Simulation summary

## Bi₂TmS₄Br (P4/mmm)
HSE06 hybrid DFT results
calculated Eg: 0.00 eV